Computed values

r²SCAN+U predicts that ZnMnGeO4 (space group Pnma) has an electron effective mass of 0.34 m₀.
r²SCAN+rVV10 gives ordered K0.5Li0.5SrCl3 (space group R3) an electron effective mass of 0.46 m₀.
DFT (r2SCAN) predicts that Cu2SiSe3 (space group Cc) has an electron effective mass of 0.14 m₀.
r²SCAN+rVV10 gives CsSrNbS4 (space group P21/m) an electron effective mass of 1.50 m₀.
r²SCAN+U+rVV10 gives Sr2CrCl6 (space group P21/c) an electron effective mass of 25.00 m₀.
DFT (r2SCAN) predicts that Cu3(PO4)2 (space group R3) has an electron effective mass of 28.00 m₀.
r²SCAN+rVV10 predicts that ordered AgGa0.5Al0.5Se2 (space group I-4) has an electron effective mass of 0.14 m₀.
r²SCAN+rVV10 predicts that LiGeF3 (space group R-3) has an electron effective mass of 1.20 m₀.